First-principles data

| Formula | Space group | Case | measured | Theory | Remark | Result |
|---|---|---|---|---|---|---|
| Pd2Si | P-62m | H trapped at a vacancy of Si, the lowest of the inequivalent Si sites, H next to 3 Pd | - | RPBE on rescaled r²SCAN geometries | not checked against measurements | binding energy of interstitial hydrogen to the vacancy excluding ZPE (positive for attraction) 0.65 eV; zero-point-corrected vacancy binding energy E$_{bind}$ of interstitial H (ZPE from r2SCAN, positive when binding is favorable) 0.64 eV |
| α-Al2O3 | R-3c | C on Al's site next to a vacancy of Al, charge 0, spin 1, about C1 symmetry, nucleus: Al with 6 O at 1.89 to 1.95 Å, part of the defect, 3.71 Å from the atom with the most spin | - | DD-PBE0 on HSE06 geometries | the ground state is unsure | ²⁷Al C$_{Q}$ 3.77 MHz; spin density integrated over the atom's Voronoi cell 0.000 electrons |
| amorphous InGaZnO4 of low density (5.53 g/cm³) | - | O atom (bonded to 1 Ga and 2 Zn; to 1 Ga and 3 Zn without the defect; 2.96 Å from the defect) at interstitial H (charge -1; as a hydroxyl; nearest metals Ga at 2.3 Å, Zn at 2.4 Å, Zn at 2.7 Å, Ga at 2.8 Å and In at 2.9 Å) | - | r2SCAN meta-GGA | not checked against measurements; a learned potential made the glass; metals trap two of the electrons, and in HSE06 such forms are almost never as stable as charge +1; without the cell's charged background, about 0.2 eV higher per unit of positive charge; with the core hole its sign may differ | O 1s binding energy shift in the initial-state approximation, relative to the O mean in the pristine film -0.17 eV; initial-state O 1s core-level binding energy shift relative to the same atom in the defect-free structure -0.13 eV |
| HF-induced Si–H bond breaking in the silicon model cluster Si(SiH$_{3}$)$_{2}$(OH)–H in water | - | 3 further explicit waters, etchant at 1 mol/L, associative path | - | DLPNO-CCSD(T)/CBS//B3LYP-D4 plus ωB97M-V/SMD solvation | this method missed its lab check; the change with temperature is unreliable | log10 of the pseudo-first-order Eyring rate constant per bond in s⁻¹ at 80 °C and 1 mol/L etchant 0.1 |
| clean tungsten (110) surface | - | reaction WCl5 → WCl4* + Cl* at a full inhibitor layer of bis(dimethylamino)dimethylsilane (bound by SiMe2(NMe2)2 → SiC4H12N* + C2H6N*; 1.3 per nm²), less one molecule per cell,, 1.48 nm² cell | - | optB88-vdW//r²SCAN+rVV10 | not checked against measurements; other bonds change too | energy change of reaction from isolated reactants to adsorbed products -6.82 eV |
| wurtzite gallium mononitride | - | Ru at an interstitial site (Ru$_\text{i}$) | - | DD-RSH-CAM | a lower state may be missing; a charge may not be stable; this method missed its lab check on levels | no-phonon line energy for hole trapping by the defect in charge state +1 3.00 eV; relaxation energy for hole capture in charge state +1 0.95 eV; ⟨ħω⟩ (h⁺ capture, initial q = +1) 66 meV; lower bound on the Huang–Rhys factor S for hole capture in charge state +1 14.3; classical energy barrier for hole capture by multiphonon emission at charge +1 1.12 eV; PL band maximum ħω_max for radiative capture of a VBM hole in charge state +1 2.06 eV |
| cubic boron monoarsenide | F$\bar{4}$3m | substitutional Mo on the B site (MoB), charge -1, no free-carrier scattering, 1e20 defects/cm³ | - | PBEsol (partly with r²SCAN force constants) + T-matrix and Boltzmann transport | the same calculation in r2SCAN missed its lab check on dopants that give free carriers; from a small supercell, whose images affect the defect strongly | lattice thermal conductivity κ$_{L}$ at room temperature in the mass-only approximation for defect scattering 177 W/(m K); lattice thermal conductivity κ$_{L}$ at room temperature including only the force-constant perturbation of the defect 156 W/(m K) |
| one Ir atom on free-standing pristine monolayer MoS$_{2}$ in the 1H phase, under 4% biaxial tension | - | - | - | RPBE on r²SCAN+rVV10 geometries | not checked against measurements | through-sheet diffusion barrier from the deepest site 1.31 eV |
| CHCH$_{2}$CCCH adsorbed on the Rh(211) surface | - | - | - | optB88-vdW//rev-vdW-DF2 | the same calculation in rev-vdW-DF2 missed its lab check | formation energy w.r.t. CH$_{4}$(g) + H$_{2}$(g) 4.89 eV |
| the reaction CH3CH2CH2* → CH3CHCH2* + H* on Mo(110) | - | - | - | rev-vdW-DF2 | not checked against measurements | reaction energy with each species adsorbed separately -0.50 eV |
| reaction Si2H6* + Br* → SiH3SiH2* + HBr* on Si-terminated ZrSi2(021) (axes c < a < b) | - | - | - | harmonic transition-state theory on r²SCAN+rVV10//rev-vdW-DF2 | the same calculation in rev-vdW-DF2 missed its lab check on barriers; a pose with a barely broken bond is lower; probably too high; only an estimate, as no saddle converged | log10(k$_{f}$/s⁻¹) at 200 °C, per site at unit coverages 3.2; log10(k$_{f}$/s⁻¹) at 300 °C, per site at unit coverages 5.1; log10(k$_{f}$/s⁻¹) at 400 °C, per site at unit coverages 6.4 |
| Mo/a-Al$_{2}$O$_{3}$/Mo junction with (110)-oriented electrodes | - | O atom (bonded to 4 Al at 1.82 to 2.08 Å; 3.1 Å into the amorphous Al2O3 from the electrode's outer plane) in a stack | - | PBEsol ΔSCF on r²SCAN geometries | atoms' shifts narrowly missed their lab check; one small model of the interface; the stack has a lower, rebuilt form; the shift's zero is unsure by a few tenths of an eV | ΔE$_{B}$(O 1s) relative to the a-Al$_{2}$O$_{3}$ average taken 3–5.5 Å from the metal electrode 0.00 eV; initial-state component of the O 1s BE shift (vs. mean BE 3–5.5 Å from the metal in a-Al$_{2}$O$_{3}$) 0.02 eV; ΔBE(O 1s) from final-state screening (vs. a-Al$_{2}$O$_{3}$ average at 3–5.5 Å from the metal) -0.02 eV |
| anatase titanium(IV) oxide | - | substitutional Cr on the Ti site (CrTi), in its lowest form at each charge | - | HSE06 hybrid DFT | the supercell may bias an open shell's anisotropy; not checked against measurements | lowest eigenvalue of the elastic dipole tensor in charge state -1, with the Fermi level at the VBM (positive for lattice expansion) -2.3 eV; elastic dipole tensor, middle principal component, q = -1, E$_{F}$ at VBM, positive if the defect expands the lattice 2.7 eV; largest principal value of the elastic dipole tensor in charge state -1 with the Fermi level at the VBM (positive for lattice expansion) 2.7 eV |
| pristine (100) surface of TiN | - | reaction [CH3O]* + Ru(dmbd)(CO)3 → [CH3O]Ru(dmbd)(CO)2* + CO (Ru(dmbd)(CO)3 = tricarbonyl(2,3-dimethylbutadiene)ruthenium) at a full inhibitor layer of trimethoxy(propyl)silane (bound by Si(nPr)(OMe)3 → SiC5H13O2* + CH3O*; 1.7 per nm²), 1.78 nm² cell | - | r²SCAN+rVV10 | - | transition-state Ru–O distance (reacting atoms) 2.32 angstrom; transition-state Ru–C distance (reacting atoms) 2.59 angstrom |
| the gas-phase dissociative ionization e⁻ + HfO(OH) → HfO⁺ + OH + 2 e⁻ | - | - | - | B2GP-PLYP-D3(BJ)//ωB97X-D3(BJ) | not checked against measurements | thermochemical onset at 0 K 12.47 eV |
| gas-phase dissociation Al(hfac) → Al + hfac | - | hfac: hexafluoroacetylacetonato | - | PBE0-D3(BJ)//ωB97X-D3(BJ) | not checked against measurements | energy required to break the bond at T = 0 K 5.17 eV |
| (3NH$_{2}$ + NH$_{3}$)/AlN(0001) with one adsorbate on each top-layer Al | - | C atom (in C5HF6O2, which has no bond to the surface; bonded to H and 2 C) of reacted hexafluoroacetylacetone (enol) (split into C5HF6O2 (with no bond to the surface) and H (on N)), coverage 1.00 per nm² | - | PBEsol ΔSCF on r²SCAN+rVV10 geometries | its lab check passed, but had no case like this; the slab has an unscreened polarization field; the slab's own field lowers the top's lines by roughly 0.55 eV against the substrate's; other products may be lower | C 1s binding energy (referenced to the vacuum level of the adsorbate-free surface, calibrated to one measured line) 288.20 eV |
| Al(N(CH$_{3}$)$_{2}$)(Cp)* → Al(Cp)* + N(CH$_{3}$)$_{2}$* on Al/Ir-terminated IrAl(110) | - | - | - | harmonic transition-state theory on optB88-vdW//rev-vdW-DF2 | the same calculation in rev-vdW-DF2 missed its lab check on barriers; the barrier may be far too high, as the path may not begin at the reactant's lowest pose | log₁₀ of the forward rate constant k$_{f}$ (s⁻¹) at 200 °C 3.3; log₁₀ of the forward rate constant k$_{f}$ (s⁻¹) at 300 °C 5.1; log₁₀ of the forward rate constant k$_{f}$ (s⁻¹) at 400 °C 6.4; log10 k$_{b}$ (s⁻¹ per site, unit coverages) at 300 °C 7.2 |
| Hg in place of Al at a Σ5 symmetric tilt grain boundary in FCC Al (boundary plane (210), tilt axis [001]) | - | one Hg atom per 0.18 nm² of boundary, pulled along its normal at 0 K with the lateral lattice held, 32-site bicrystal 4.0 Å across at its narrowest with boundaries 15 Å apart | - | GGA-PBEsol | not checked against measurements | relative change in theoretical tensile strength from the clean GB -24.6 % |
| β-Si3N4 | P63/m | Mn on Si's site, charge -2, spin 5/2, about Cs symmetry, nucleus: Si with 4 N at 1.65 to 1.76 Å, 3.04 Å from the atom with the most spin, mean of 2 alike | - | DD-PBE0 on HSE06 geometries | the isotropic part lacks core polarization | A$_{iso}$(²⁹Si) -4.52 MHz; ²⁹Si anisotropic HFCC A$_{aniso}$ (A∥ = A$_{iso}$ + 2A_aniso) -0.54 MHz |
| I adatom defect in free-standing monolayer MoS$_{2}$ (2H phase) | - | - | - | r²SCAN+rVV10 | such values missed their lab check | charge-state transition level (+/0) referenced to the VBM 0.11 eV; charge-state transition level (+/0) under the CBM 1.66 eV; Fermi-level position of the +1/0 charge-state transition, with the vacuum level as zero -6.05 eV; charge-state transition level (0/-) referenced to the VBM 1.44 eV; charge-state transition level (0/-) under the CBM 0.33 eV; Fermi-level position of the 0/-1 charge-state transition, with the vacuum level as zero -4.72 eV |
| gaseous MoI4 | - | - | - | PBE0-D3(BJ) | - | E(BS singlet) − E(triplet) 32.7 kJ mol⁻¹ |
| [Ru(NH$_{3}$)$_{6}$]²⁺ in aqueous solution | - | octahedral, singlet | - | B3LYP-D4/C-PCM with no outer waters | - | shortest bond length from Ru to ammonia 2.149 Å; longest bond length from Ru to ammonia 2.155 Å |
| gas-phase dissociative electron attachment e⁻ + WOCl4(OMe2) → WCl4(OMe2)⁻ + O | - | - | - | B2GP-PLYP-D3(BJ)//ωB97X-D3(BJ) | not checked against measurements | thermochemical onset at 0 K 4.47 eV |
| diamond cubic Si | Fd-3m | interstitial Ta, net spin 2 μB at charge +1 and 1 μB at charge 0 | Si (Fd-3m): defect level below the conduction band 0.58 eV (for Ta, donor, probably interstitial), defect level below the conduction band 0.58 eV (for Ta, donor, interstitial) | r2SCAN meta-GGA | the spin is unsure; this method missed its lab check | charge-state transition level (+/0) referenced to the VBM 0.35 eV; charge-state transition level (+/0) under the CBM 0.42 eV |
| the second transition state in the aqueous cleavage of the Ga-O bond of GaF2(H2O)-OGa(OH)2(H2O) (a cluster model of Ga2O3) by HF with H3O⁺ | - | 3 further explicit waters, etchant at 1 mol/L, its parts already together, a path on which the metal first binds the new group; at this point: Ga-O breaks | - | ωB97M-V/SMD//B3LYP-D4 | - | WBI of the Ga–O bond to the leaving group 0.08; intrinsic atomic orbital (IAO) charge on the Ga center 1.49 e; IAO partial charge of the leaving oxygen atom -0.88 e |
| In-Ga-Zn oxide (amorphous, 3:2:1 metal atomic ratio) | - | O atom (bonded to 4 In at 2.23 to 2.33 Å), defect-free, quenched sample 1 | - | HSE06 on r²SCAN geometries | such values missed their lab check; a learned potential made the glass | ¹⁷O QCC (C_Q) -1.99 MHz |
| free pair of neutral cadmium and tin atoms | - | lowest electronic state found, classical scattering by the repulsive part of the potential, by centre-of-mass energy | - | scalar-relativistic MP2 | not checked against measurements | diffusion cross-section Q⁽¹⁾ at E = 100 eV 5.42 Å²; diffusion cross-section Q⁽¹⁾ at E = 300 eV 3.57 Å² |
| Cu$_{2}$O(100) with a bridging OH density of 5.6 nm⁻², as a model of the native oxide on Cu | - | reaction Ru(EtCp)(NC4H4) → C11H12NRu* + H* (by C-H scission; Ru(EtCp)(NC4H4) = (ethylcyclopentadienyl)(pyrrolyl)ruthenium), 1.43 nm² cell | - | r²SCAN+rVV10 | - | d(H–O) of the new bond in the product 0.98 angstrom; d(C–Cu) of the new bond in the product 1.89 angstrom |
| an isolated pair of neutral Ga and Bi atoms | - | lowest electronic state found, relative to the separate atoms | - | scalar-relativistic PBE0 | not checked against measurements | potential energy of interaction with the atoms 0.35 Å apart 8914.4 eV; potential energy of interaction with the atoms 0.4 Å apart 6152.6 eV; potential energy of interaction with the atoms 0.45 Å apart 4357.8 eV; potential energy of interaction with the atoms 0.5 Å apart 3114.7 eV; potential energy of interaction with the atoms 0.6 Å apart 1652.6 eV; potential energy of interaction with the atoms 0.7 Å apart 944.8 eV |
| gaseous Ge(SiMe3)Cl3 | - | name: trichloro(trimethylsilyl)germane | - | ωB97X-D3(BJ) | - | zero-point vibrational energy 3.180 eV |
| hydroxylated ($\bar{1}$11) surface of monoclinic HfO$_{2}$ with 2.3 terminal and 2.3 bridging OH groups per nm² | - | surface O atom (bonded to 3 Hf, and to Hf of the adsorbate; 1.4 Å below the adsorbate-free surface's top heavy atom) beside the adsorbed product of the step O-H* + O-Hf(NEt2)3* → (O)2Hf(NEt2)2* + HNEt2 (earlier: Hf(NEt2)4 binds at O-H and loses NEt2 as HNEt2), coverage 0.76 per nm² | - | r²SCAN ΔSCF on r²SCAN+rVV10 geometries | its lab check passed, but had no case like this; the product may have lower forms | O 1s binding energy (referenced to the vacuum level of the adsorbate-free surface, calibrated to one measured line) 534.74 eV; ΔBE(O 1s) vs. the substrate peak -0.46 eV; O 1s initial-state shift vs. the substrate line -0.37 eV; final-state contribution to the O 1s core-level shift relative to the substrate peak -0.09 eV |